Calculated properties

We ran r2SCAN on r2SCAN+rVV10 geometries on a C atom (in C2H5Zn; bonded to 2 H, C and Zn) of the adsorbed product of the step ZnEt2 → ZnEt* + Et* on clean Ag(111) surface (adsorbed at an areal density of 0.87/nm²) (remark: the product may have lower forms) and found that its atoms-in-molecules (AIM) charge on C in the ground state is -0.30 e, its Bader atomic charge q(C) in the core-hole final state, hole charge counted is -1.12 e and its adsorbate's uptake of Bader electrons in response to core ionisation (overstates the charge transfer) is 0.72.

We ran HSE06 on a Bi_P center in indium aluminum phosphide InAlP₂ (P4̄m2, no. 115) (remark: not converged with the cell's size) and found that its zero-phonon line for electron capture in charge state +1 is 2.06 eV, its Franck–Condon relaxation energy on electron trapping by the +1 charge state is 0.25 eV, its mean phonon energy ħω for electron capture at q = +1 is 29 meV, its lower bound to the Huang-Rhys S factor for electron capture at a centre in charge state +1 is 8.9, its classical barrier for electron capture by multiphonon emission at a center of charge +1 is 3.21 eV and its vertical emission energy for radiative electron capture by the +1 state is 1.81 eV.

We ran RPBE//rev-vdW-DF2 on the reaction Ir(C2H4)2(Cp)* → Ir(C2H4)2* + (Cp)* on Si-terminated IrSi(011) (axes b < a < c) (remark: the barrier may be far too high, as the path may not begin at the reactant's lowest pose; DFT didn't follow the whole path) and found that its saddle-point energy with respect to the gaseous reactant is 0.75 eV.

When the step along [1-11] on the (110) surface of WSi2 (C11b structure, unreconstructed, one layer high, from the vicinal (4 3 -1) surface with terraces 13.7 Å wide, lowest-energy edge termination in PBEsol at midway chemical potentials, whose least coordinated atom is Si with 5 neighbours, stoichiometric) is calculated with PBEsol (remark: such dipoles came out smaller than the few measured ones), the step dipole moment per repeat unit (positive when it reduces the work function) is -0.159 D.

When amorphous WSi₂ with one W atom replaced by Zn (site average) is calculated with RPBE on r2SCAN geometries (remark: not checked against measurements; a learned potential made the glass), the E_sub (vs. bulk Zn and bulk W) is 1.40 eV.

We ran r2SCAN on a freestanding 0.17-nm-thick (010)-oriented thin film of palladium silicide PdSi (Pnma, no. 62) (1 atom thick, at 300 K, current in the [001] direction) (remark: not checked against measurements; as cut, the layer is separate chains rather than a bonded sheet; partly reconstructed from the ideal cut) and found that its ballistic conductance per unit width at E − EF = -0.2 eV is 2.51 G₀/nm, its ballistic conductance per unit width at E − EF = -0.1 eV is 2.25 G₀/nm, its ballistic conductance per unit width at E − EF = +0.1 eV is 1.05 G₀/nm and its ballistic conductance per unit width at E − EF = +0.2 eV is 0.831 G₀/nm.

We ran r2SCAN+rVV10//rev-vdW-DF2 on the reaction Ru(CH3)Cp(CO)2* → Ru(CH3)Cp(CO)* + CO* on Ru(0001) precovered with 7.5 CO per nm² (1.59 nm² cell) (remark: the same calculation in rev-vdW-DF2 missed its lab check on clean surfaces' barriers) and found that its activation energy from the adsorbed reactant is 0.42 eV, its saddle-point energy with respect to the gaseous reactant is -2.55 eV and its change in apparent activation energy relative to the clean surface, both measured from the gas phase is 0.58 eV.

We ran LC-ωPBE-D3(BJ)/SMD//B3LYP-D4 with no outer waters on the aqueous conversion of [Ca(C6H5O7)(OH)(H2O)3]²⁻ (distorted capped trigonal prismatic, singlet, ligand bound by 1 alcohol OH and 2 carboxyl O, protonated at coordinated alcohol O) to [Ca(C6H4O7)(H2O)5]²⁻ (capped trigonal prismatic, singlet, ligand bound by 1 alcohol O and 1 carboxyl O) (balanced by liquid water; ligand, in any protonation state: citrate) (remark: not checked against measurements) and found that its ΔG°(25 °C) is 34.0 kJ/mol.

When the band of the antisymmetric C-H stretch of CH3 bonded to C (2 modes per cell) at the reacting site after the step Si-H* + Si(nPr)Cl3 → Si-Si(nPr)Cl2* + HCl on (2×1)-reconstructed Si(100) surface with each dimer atom capped by a single H (1.2 nm² supercell) is calculated with PBEsol (remark: not checked against measurements; the product may have lower forms), the infrared intensity per cell for polarization perpendicular to the surface is 11 km/mol.

We ran optB88-vdW//rev-vdW-DF2 on H loss from adsorbed Si₂H₆ to give SiH₃SiH₂* and H* on the Ni/Si termination of NiSi(111) after preadsorption of 6.9 Cl atoms nm⁻² (1.16 nm² surface supercell) (remark: not checked against measurements; the layer rearranges into a higher form than its reference, and a lower one may exist) and found that its reaction energy with each species adsorbed separately is -0.19 eV.

We ran r2SCAN on r2SCAN+rVV10 geometries on 2H-WSe2 (P63/mmc) with Br on 2.08% of the Se sites (6.7×10²⁰ cm⁻³) (bulk layered crystal, periodic array of neutral dopants, at the undoped r2SCAN+rVV10 lattice) (remark: not checked against measurements) and found that its Δ_SOC(EF − EC) for the undoped host with rigid bands at the same electron concentration n is -0.005 eV.

We ran ωB97M-V/SMD//B3LYP-D4 on the SiH(CH₃)₂-OSiH₃ cluster (model of a silylated oxide or low-k film) undergoing Si-O bond scission by water in aqueous solution (direct mechanism in pure water, no adduct, 3 extra explicit H2O) (remark: this method missed its lab check) and found that its gas-phase electronic contribution to ΔG‡ at 25 °C is 99.1 kJ/mol, its continuum solvation contribution to ΔG‡ at 25 °C is -25.1 kJ/mol, its ΔZPE term of the free-energy barrier ΔG‡ at 25 °C is -1.6 kJ/mol, its thermal enthalpy component of the free energy barrier at 25 °C is -4.3 kJ/mol and its -TΔS term in the Gibbs free energy barrier at 25 °C is 52.7 kJ/mol.

We ran r2SCAN on K migration by the vacancy mechanism in Ta (Im-3m) (on Ta's site, paired with a vacancy of Ta) and found that its q_Bader(K) at the transition state is 0.45 e, its transition-state potassium magnetic moment is 0 μB, its relaxation volume at the saddle point is 2.1 Å^3 and its shortest K–Ta separation in the transition-state geometry is 2.90 Å.

When a neutral B atom on Ga's site in H-terminated GaP(001)-(2×2) (one H per dimer, 1.18 nm² cell) is calculated with r2SCAN+rVV10 (remark: this method missed its lab check), the segregation energy from the tenth atomic layer to the second atomic layer (negative if favourable) is -0.12 eV, the segregation energy from the tenth atomic layer to the fourth atomic layer (negative if favourable) is -0.47 eV, the segregation energy from the tenth atomic layer to the sixth atomic layer (negative if favourable) is -0.01 eV and the segregation energy from the tenth atomic layer to the eighth atomic layer (negative if favourable) is -0.12 eV.

We ran RPBE ΔSCF on r2SCAN+rVV10 geometries on an N atom (in C4H12NSi; bonded to 2 C and Si) of the adsorbed product of the step N-H* + SiH2(NEt2)2 → N-SiH2(NEt2)* + HNEt2 on TiN(111), with a full layer of NH in the places of the next N (coverage 1.08 per nm²) (remark: its lab check passed, but had no case like this; an idealized termination; the product may have lower forms; the hole is probably overscreened in this small cell) and found that its binding energy of the N 1s photoemission line (zero at the Fermi level, calibrated using one measured line) is 399.28 eV and its N 1s CLS relative to the substrate component is 2.06 eV.

When an ordered alloy with Mn substituting for 1 of 16 Mo atoms in Mo (Im3̄m, no. 229) (charge-neutral Mo₁₅Mn cell with Pm-3m symmetry, uniaxial tensile loading along [100], all other stress components relaxed to zero) is calculated with RPBE, the true stress at 1% tensile strain is 3.25 GPa, the true stress at 2.5% tensile strain is 7.72 GPa, the true stress at 5% tensile strain is 14.2 GPa, the true stress at 7.5% tensile strain is 19.4 GPa, the true stress at 10% tensile strain is 22.9 GPa and the true stress at 11.2% tensile strain is 23.9 GPa.